Computed values

| compound | system | theory | remark | result |
|---|---|---|---|---|
| amorphous InZnO_x (In/Zn = 1/2) | O atom (bonded to 3 In and 1 Zn; to 4 In without the defect; 2.19 Å from the defect) at an O vacancy (charge +2; the missing O was bonded to 1 In and 3 Zn; nearest metals Zn at 2.0 Å, Zn at 2.2 Å, In at 2.4 Å, Zn at 2.7 Å and Zn at 3.3 Å) | r2SCAN | such values missed their lab check; a learned potential made the glass; includes a lasting rearrangement of the glass | ¹⁷O quadrupolar coupling constant C_Q -2.80 MHz; η (EFG) 0.76 |
| Ge-I | Oᵢ–Hᵢ, at the measured lattice, charge +1, C2 symmetry, local vibrational mode: the highest of 5, mainly a stretch of O-H | r2SCAN | - | harmonic wavenumber 3498 cm⁻¹; harmonic wavenumber for a supercell of 64 lattice sites with single-k-point sampling 3483 cm⁻¹; wavenumber ν̃ in the harmonic approximation for ²H on the defect's H site 2547 cm⁻¹; harmonic vibrational frequency with ¹⁸O substituted for ¹⁶O at the defect O atom 3487 cm⁻¹ |